DFT results

Formula  Space group  System  Functional  Remark  Result  expt.
Al₄AsSbBi₂  P2/m, monoclinic  -  r²SCAN  -  density of states N(E) averaged over approximately EF ± 0.2 eV 0.425 states/eV per atom  -
TaMo5Pt2  P-4m2  -  HSE06  -  density of states N(E) averaged over approximately EF ± 0.2 eV 0.693 states/eV per atom  -
iron monoboride  P6̄m2, hexagonal  biaxially strained by +2.25% in the (112̄0) plane, cell otherwise fixed  r²SCAN  -  lowest optical phonon frequency at Γ (imaginary shown as negative) 521.7 cm⁻¹  -
Cd₄HgSe₂Te₃  Imm2, orthorhombic  -  PBEsol  -  lowest optical phonon frequency at Γ (imaginary shown as negative) 21.36 cm⁻¹  -
Be₂Zr  P6/mmm, hexagonal  -  r²SCAN  -  formation energy -0.2 eV per atom  -
Au3InSb  P-6m2  -  vdW-DF3-opt1  -  density of states N(E) averaged over approximately EF ± 0.2 eV 0.492 states/eV per atom  -
Ba₃ZrSnPbO₉  P3m1, trigonal  -  LDA  doubtful: it includes the strain energy of another functional's geometry  formation energy -2.8 eV per atom  -
B₄P₃Sb  Amm2, orthorhombic  -  HSE06  -  calculated smallest valence-to-conduction band gap at the same k-point 1.224 eV  -
zinc metasilicate  Pm3̄m, cubic  -  LDA  -  formation energy -2.1 eV per atom  ZnSiO3 (phase not stated): formation enthalpy = -1232 kJ/mol (298 K)
Ga₄NP₂As  I4̄2m, tetragonal  -  HSE06  -  lattice parameter a 5.290 Å; cell length c 10.40 Å; mass per unit volume 4.904 g/cm3; mean nearest-neighbor separation 2.144 Å; d_min(N–first shell) 1.998 Å; maximum first-shell N–neighbour separation r_max 1.998 Å  -
In3NAsSb  P3m1  -0.5% uniaxial strain along [1-100]  PBEsol  doubtful  intraband plasma frequency ωp (isotropic average) 2.146 eV  -
Y₄In₃GaSe₂  Pm, monoclinic  -  PBEsol  -  density of states N(E) averaged over approximately EF ± 0.4 eV 0.267 states/eV per atom; isotropic shear modulus μ (Hill approximation) 39.31 GPa; Hill Young's modulus EH 99.37 GPa; frequency of the highest optical mode at Γ in the computed cell 233.6 cm⁻¹; ΔH_mix relative to Y₂Ga₂Se (R3̄m) and Y₂In₂Se (R3̄m) 9.156 meV/atom; Voigt-Reuss-Hill Poisson ratio ν_VRH 0.264  -
CsYSSe  R3m  -  PBEsol  -  lowest optical phonon frequency at Γ (imaginary shown as negative) 59.77 cm⁻¹; orientation-averaged phonon thermal conductivity at 300 K 2.773 W m-1 K-1; lattice thermal conductivity perpendicular to the c axis at 300 K 3.243 W m-1 K-1; phonon thermal conductivity along the c-axis at 300 K 1.834 W m-1 K-1; average lattice thermal conductivity of the isotopically pure crystal at 300 K 2.791 W m-1 K-1  -
YTeI  P4/nmm, tetragonal  -  PBEsol  -  lowest optical phonon frequency at Γ (imaginary shown as negative) 22.53 cm⁻¹  -
Sc₃InAl₂N₆  P3̄m1, trigonal  -  LDA  -  volume per atom 10 Å³/atom  -
NbCrN  P4/nmm, tetragonal  under uniaxial strain of -2% in the [001] direction  LDA  -  density of states N(E) averaged over approximately EF ± 0.2 eV 0.390 states/eV per atom; strain energy per atom 7.683 meV/atom; uniaxial stress σ (positive in tension) -11.33 GPa  -
Be₂CdZn₃Te₆  P3m1, trigonal  -  r²SCAN  -  volume per atom 28 Å³/atom  -
vanadium digermanide  I4/mmm, tetragonal  -  HISS+SOC  -  volume per atom 14 Å³/atom  -
Sc₂InAlC  P4/mmm, tetragonal  -  PET-OMAD-S (machine-learned potential)  -  volume per atom 17 Å³/atom  -
Sc₃InGaN₅  R3m, rhombohedral  -  PBEsol  -  elastic constant C13 102.8 GPa; elastic constant C33 398.7 GPa; elastic constant C44 91.81 GPa; Voigt-Reuss-Hill Poisson ratio ν_VRH 0.273; aggregate compressional wave velocity VP 7.806 km s⁻¹; vt (polycrystal) 4.360 km s⁻¹  -
lithium tetraselenophosphate  P4̄3m, cubic  -  B1WC  -  volume per atom 31 Å³/atom  -
gallium orthoniobate  C2/m, monoclinic  -  HSE06+BSE  -  lowest direct exciton binding energy 1.006 eV; EX (lowest bright state) 4.671 eV; 589 nm refractive index with excitonic contributions included 2.154  -
Fe5Ga  C2/m  +2.4% uniaxial strain along [010]  PBEsol  -  magnetization M 1.8 Bohr magnetons per atom  -
TiIrRhCd  I-4m2  on the lattice of TiIrRhIn  PET-OMat-S (machine-learned potential)  -  lowest optical phonon frequency at Γ (imaginary shown as negative) 101.5 cm⁻¹  -
Cd₅Se₃Te₂  Imm2, orthorhombic  -  Stillinger-Weber (force field)  -  volume per atom 30 Å³/atom  -
Sc₃CoPd₂Ag₃Zn₃  Imm2, orthorhombic  -  HSE12s  -  volume per atom 17 Å³/atom  -
CdZn₃W₄O₁₆  P2, monoclinic  -1% isotropic strain within the (100) plane  optB88-vdW  -  calculated band gap 2.9 eV  -
Zn4SSe2Te  Pmm2  +3.6% shear strain between [100] and [010]  LDA  -  lowest optical phonon frequency at Γ (imaginary shown as negative) 47.93 cm⁻¹  -
Cs₃TaS₂Po₂  Fmm2, orthorhombic  -  HSE06  -  mass per unit volume 4.738 g/cm3; mean nearest-neighbor separation 2.841 Å; lattice parameter a 12.32 Å; cell length b 12.95 Å; cell length c 9.330 Å; mean radius of the first coordination shell around the sulfur site 2.236 Å  -
NbMoAg₂Al₄  P4̄m2, tetragonal  -  PBEsol  -  calculated band gap 0.0 eV  -
Ti₂CrN  P3̄m1, trigonal  -  r²SCAN  -  magnetization M 0.0 Bohr magnetons per atom  -
TiSe  P63/mmc  -1% uniaxial strain along [0001]  r²SCAN  -  lowest optical phonon frequency at Γ (imaginary shown as negative) 172.2 cm⁻¹  -